A Ga atom (neighbours O at 1.89, 1.94, 1.97 and 2.00 Å; H at 1.59 Å; nearest metal Ga at 2.79 Å; 1.59 Å from the defect) at interstitial H (charge -1; as H on metal; nearest metals Ga at 1.6 Å, Zn at 1.8 Å, Ga at 2.9 Å, In at 3.0 Å and Ga at 3.2 Å) in amorphous InGaZnO4 was studied in r²SCAN ΔSCF (remark: not checked against measurements; a learned potential made the glass; usually not the lowest form at this charge; without the cell's charged background, about 0.2 eV higher per unit of positive charge), where its core-level Ga 2p binding-energy shift (relative to its element's mean in the defect-free film) equals -0.11 eV.